DFT results

Formula & Space group & System & Theory & Remark & Result \\
\hline
a-InGaZnO4 cooled at a rate of 270 × 10¹² K/s & - & 20 non-hydroxyl O atoms (those within 4 Å of the defect) at an O vacancy holding two H (charge +2; as one H on metal and a hydroxyl; the missing O was bonded to 2 Ga and 1 Zn; nearest metals Ga at 1.8 Å, Zn at 1.9 Å, Ga at 2.4 Å, In at 2.8 Å and Zn at 3.6 Å) & r²SCAN & not checked against measurements; a learned potential made the glass; includes a lasting rearrangement of the glass; without the cell's charged background, about 0.2 eV higher per unit of positive charge & site-averaged initial-state O 1s CLBE shift relative to the same sites without the defect 0.05 eV \\
amorphous Si3N4 with 4.3 NH2 and 4.3 NH per nm² & - & methoxo(methyl)bis(methylcyclopentadienyl)hafnium adsorbed on a full inhibitor layer of acetylacetone (enol) (bound by Hacac + NH2* → C5H7O2* + NH3; 3.4 per nm²), less one molecule per cell,, 1.16 nm² cell & r2SCAN+rVV10 & not checked against measurements; one patch of a glass that a learned potential made; the slab has a lower form & molecular adsorption energy (negative if bound) -0.91 eV \\
slab of Mo(110) with preadsorbed O (0.50 ML, 2×1 pattern, threefold hollow positions) and 7.2 Cl atoms subsequently adsorbed per nm² & - & removal of one surface atom as MoOCl4(g), surface unit cell of 1.12 nm² & rev-vdW-DF2//r2SCAN+rVV10 & not checked against measurements; a rebuilt layer, which a real surface needn't reach; an upper bound & E_removal (easiest site found, any ligands from the surface) 5.06 eV \\
tetragonal YCu2Ge2 & I4/mmm & r2SCAN lattice parameters and atomic positions & LAK + Boltzmann transport with a constant mean free path & the same calculation in r2SCAN missed its lab check & ordinary Hall coefficient for B ∥ a and ωcτ ≪ 1 at 295 K (RH < 0 for electrons) 4.23 ×10⁻¹⁰ m³/C; ordinary part of the weak-field Hall coefficient at 295 K for H//c (RH < 0 if electron-like) 1.35 ×10⁻¹⁰ m³/C; directional mean of the ordinary Hall coefficient for ωcτ ≪ 1 at 295 K (RH < 0 for electrons) 3.27 ×10⁻¹⁰ m³/C \\
interstitial C at the (101) twin boundary in MnP-type NiSi & - & 0.99 solute atoms per nm² & r2SCAN + Landauer transport & this method missed its lab check on pure metals' clean boundaries; a lower structure may exist; may not be converged & RA_doped − RA_clean -0.35 fΩ m²; specific resistance 1.32 fΩ m²; mean electron reflection probability 45.2 %; area-normalised Landauer conductance, G/A 0.3415 ×10¹⁵ S/m² \\
Ar + Lu system (two neutral atoms in free space) & - & for the lowest state found, signed by the polarity of the lutetium end & scalar-relativistic r2SCAN & - & electric dipole moment μ(r = 1.3 Å) 0.12 D; electric dipole moment μ(r = 1.4 Å) 0.10 D; electric dipole moment μ(r = 1.5 Å) -0.20 D; electric dipole moment μ(r = 1.6 Å) -0.68 D; electric dipole moment μ(r = 1.8 Å) -1.85 D; electric dipole moment μ(r = 2 Å) -2.82 D \\
a-In-Ga-O (cation ratio In:Ga = 3:1) & - & In atom (bonded to 5 O at 2.08 to 2.18 Å), melt-quench model no. 4, without defects & r²SCAN & such values missed their lab check, which had only other elements; a learned potential made the glass & ¹¹⁵In C_Q 182 MHz; electric-field-gradient (EFG) asymmetry η 0.45 \\
α-cristobalite SiO2(101) surface with 4.9 single silanol groups per nm² & - & gain peak (mostly the Si-H stretch of SiH2 bonded to two O; the higher in wavenumber of 2 such) in the infrared difference spectrum (after less before, reacting groups only, field normal to the surface, 20 cm-1 line width) of the step O-SiH2I* + H2O → O-SiH2(OH)* + HI (earlier: SiH2I2 binds at O-H and loses I as HI), 1.6 nm² supercell & r2SCAN+rVV10 & such values missed their lab check in r2SCAN+rVV10; the product may have lower forms & ν̃_harm 2261 cm⁻¹ \\